diamond-cubic Ge in Fd-3m, substitutional Hf atom, uncharged defect, hafnium relaxed away from the ideal site, effectively an interstitial with an adjacent vacancy by GGA-PBEsol (remark: rough, as its electronic state depends on the k-points; the host's gap nearly or wholly closes in this functional; rough, as an atom is too loosely held to be harmonic; sensitive to a small gap between the defect's levels) -> stretching force constant between Hf and Ge (the 3 nearest Ge among the neighbors of Hf and of its starting site) 6.1 eV/Å², stretching force constant between Hf and Ge (the 4th to 6th nearest Ge among the neighbors of Hf and of its starting site) 5.4 eV/Å², stretching force constant between Hf and Ge (the 7th to 9th nearest Ge among the neighbors of Hf and of its starting site) 2.0 eV/Å², stretching force constant between Hf and Ge (the 10th nearest Ge among the neighbors of Hf and of its starting site) 0.5 eV/Å²